Ba2MnH7 (Cm)
functional: WC
remark: doubtful
me*: 1.19 m0

Ga2Cu3ScO6 (P-3m1, no. 164)
functional: AK13
me*: 0.55 m0

KAuO2 (C2/m)
functional: r2SCAN+rVV10
me*: 0.89 m0

SrSF6 (C2, no. 5)
functional: WC
me*: 2.72 m0

CaSF (C2/m, no. 12)
functional: SOGGA
me*: 1.07 m0

SnHf2S2Se4 (P3m1, no. 156)
functional: rVV10
me*: 0.49 m0

CdBe3SeTe3 (R3m, no. 160)
functional: r2SCAN meta-GGA
remark: doubtful
me*: 0.38 m0

CsK3Au2Bi2 (Pm)
functional: r2SCAN meta-GGA
me*: 0.29 m0